Calculated properties

PET-MAD-S 1.6 (machine-learned potential) gives TiTa2NbC4 in P2/m (+1.5% biaxial strain in the (001) plane, other dimensions held) a strain-induced change in total energy of 8.454 meV per atom and a mean in-plane normal stress in the tension-positive convention of 8.040 GPa.
PET-OMat-S (machine-learned potential) gives AlTi6SiC4 in P-6m2 (+2% strain along [1-100], no Poisson relaxation) a strain-induced change in total energy of 4.812 meV per atom and a uniaxial normal stress (compression negative) of 6.106 GPa.
DFT-PBEsol predicts that ordered CuIn0.5Al0.5O2 in P-6m2 (+2% strain along [0001], no Poisson relaxation) (remark: doubtful) has a strain-induced change in total energy of 6.086 meV per atom.
SevenNet-l3i5 (machine-learned potential) gives HfGeO4 in Cmmm (+1.5% biaxial strain in the (001) plane) a strain-induced change in total energy of 5.352 meV per atom and a mean in-plane normal stress in the tension-positive convention of 4.978 GPa.
DFT (LDA) predicts that PbSiC2 in P3m1 (under biaxial strain of -3% in the (0001) plane) has a strain-induced change in total energy of 33.15 meV per atom and a mean in-plane normal stress in the tension-positive convention of -14.08 GPa.
DFT-r2SCAN gives silica in Cmcm ((100) biaxial strain, ε_∥ = +1%, ε_⊥ = 0) a strain-induced change in total energy of 3.085 meV per atom and a mean in-plane normal stress in the tension-positive convention of 2.914 GPa.
PET-OMAD-S (machine-learned potential) gives ordered CdS0.5Se0.5 in R3m (under biaxial strain of +3% in the (0001) plane) a strain-induced change in total energy of 12.93 meV per atom and a mean in-plane normal stress in the tension-positive convention of 2.606 GPa.
DFT-r2SCAN gives ordered Ge0.125Si0.875 in R3 (under biaxial strain of +0.8% in the (0001) plane) a strain-induced change in total energy of 1.477 meV per atom and a mean in-plane normal stress in the tension-positive convention of 1.589 GPa.
PBE+D3(BJ) predicts that ordered NbW0.5Mo0.5S4 in P3m1 (under biaxial strain of +1% in the (0001) plane) has a strain-induced change in total energy of 2.605 meV per atom and a mean in-plane normal stress in the tension-positive convention of 2.556 GPa.
DFT-PBEsol gives NbZrTi2Ge2Si6 in C222 (under biaxial strain of +1.6% in the (010) plane) (remark: doubtful) a strain-induced change in total energy of 7.056 meV per atom.
PET-OMAD-S (machine-learned potential) predicts that Ti2ZrSr3O9 in P-3m1 (under biaxial strain of -0.75% in the (11-20) plane) has a strain-induced change in total energy of 1.432 meV per atom and a mean in-plane normal stress in the tension-positive convention of -2.485 GPa.
DFT-r2SCAN predicts that IrNb3 in Pm-3n (under biaxial strain of -1.2% in the (001) plane) has a strain-induced change in total energy of 8.454 meV per atom and a mean in-plane normal stress in the tension-positive convention of -6.308 GPa.
GFN1-xTB (tight binding) predicts that Ti3NbO8 in Immm (under biaxial strain of -1% in the (001) plane) has a strain-induced change in total energy of 1.894 meV per atom and a mean in-plane normal stress in the tension-positive convention of -3.514 GPa.
CHGNet 0.3.0 (machine-learned potential) predicts that ordered Ga0.5Al0.5N in Cm (under biaxial strain of +1% in the (010) plane) has a strain-induced change in total energy of 2.027 meV per atom and a mean in-plane normal stress in the tension-positive convention of 2.935 GPa.
DFT-PBE gives cubic BTO (under biaxial strain of +1.2% in the (001) plane) a strain-induced change in total energy of 3.262 meV per atom and a mean in-plane normal stress in the tension-positive convention of 3.459 GPa.
PET-OMat-S (machine-learned potential) predicts that Ni2Co4Ru in Cm (under biaxial strain of -1.6% in the (010) plane) has a strain-induced change in total energy of 6.598 meV per atom and a mean in-plane normal stress in the tension-positive convention of -5.828 GPa.
PET-MAD-S 1.6 (machine-learned potential) gives SnGeSi12 in R3m (under biaxial strain of -1.5% in the (0001) plane) a strain-induced change in total energy of 5.479 meV per atom and a mean in-plane normal stress in the tension-positive convention of -2.848 GPa.
PET-OMat-S (machine-learned potential) gives silver mercury iodide in I-4 ((001) biaxial strain, ε_∥ = +2.4%, ε_⊥ = 0) a strain-induced change in total energy of 3.217 meV per atom and a mean in-plane normal stress in the tension-positive convention of 0.501 GPa.
DFT-PBE predicts that In2NSb in Cm (-3.6% strain applied along the [100] axis) has a strain-induced change in total energy of 8.235 meV per atom and a uniaxial normal stress (compression negative) of -2.861 GPa.
DFT-PBEsol predicts that orthorhombic calcium chloride in Pnnm (under biaxial strain of +2% in the (100) plane) has a strain-induced change in total energy of 2.428 meV per atom and a mean in-plane normal stress in the tension-positive convention of 0.764 GPa.
MACE-MPA-0 (machine-learned potential) predicts that ordered WGe0.5Si1.5 in Amm2 (+2% strain along [100], no Poisson relaxation) has a strain-induced change in total energy of 9.288 meV per atom and a uniaxial normal stress (compression negative) of 10.44 GPa.
PET-MAD-S 1.6 (machine-learned potential) predicts that Zr4GeSb7 in Pm (under biaxial strain of -1.6% in the (001) plane) has a strain-induced change in total energy of 6.178 meV per atom and a mean in-plane normal stress in the tension-positive convention of -2.679 GPa.
PET-OMAD-S (machine-learned potential) predicts that ReBaO3 in P6_3mc (under biaxial strain of -1% in the (0001) plane) has a strain-induced change in total energy of 1.183 meV per atom and a mean in-plane normal stress in the tension-positive convention of -1.288 GPa.
rigid-ion Morse (force field) predicts that Ti2ZrBa3O9 in P4mm (under biaxial strain of +2% in the (001) plane) (remark: doubtful) has a strain-induced change in total energy of 9.336 meV per atom and a mean in-plane normal stress in the tension-positive convention of 5.312 GPa.
DFT-PBEsol gives ferric sulfide in R-3c (-1.5% strain applied along the [0001] axis) a strain-induced change in total energy of 1.495 meV per atom and a uniaxial normal stress (compression negative) of -2.479 GPa.
GFN1-xTB (tight binding) predicts that ordered PbSe0.6Te0.4 in C2/m (under biaxial strain of -0.8% in the (0001) plane) has a strain-induced change in total energy of 0.955 meV per atom and a mean in-plane normal stress in the tension-positive convention of -0.676 GPa.
PET-OMAD-S (machine-learned potential) gives stannite copper cadmium germanium selenide in I-42m (under biaxial strain of -2.4% in the (001) plane) a strain-induced change in total energy of 5.523 meV per atom and a mean in-plane normal stress in the tension-positive convention of -1.694 GPa.
MACE-MPA-0 (machine-learned potential) predicts that SnSiO4 in C2221 (+2% biaxial strain in the (001) plane) has a strain-induced change in total energy of 1.648 meV per atom and a mean in-plane normal stress in the tension-positive convention of 0.730 GPa.
DFT (LDA) predicts that TiSiN2O in Cc (+1.2% biaxial strain in the (001) plane) has a strain-induced change in total energy of 2.452 meV per atom and a mean in-plane normal stress in the tension-positive convention of 2.418 GPa.
PET-OMat-S (machine-learned potential) predicts that SnNiSrH in P4/nmm ((100) biaxial strain, ε_∥ = +2.4%, ε_⊥ = 0) has a strain-induced change in total energy of 5.578 meV per atom and a mean in-plane normal stress in the tension-positive convention of 1.880 GPa.
MACE-MPA-0 (machine-learned potential) predicts that ordered Sn0.1Si0.4Ge0.5 in R3m (under biaxial strain of -2% in the (11-20) plane) has a strain-induced change in total energy of 8.588 meV per atom and a mean in-plane normal stress in the tension-positive convention of -3.027 GPa.
revPBE gives Pb3CdS4 in Pmmm (+1% biaxial strain in the (001) plane) a strain-induced change in total energy of 1.395 meV per atom and a mean in-plane normal stress in the tension-positive convention of 0.913 GPa.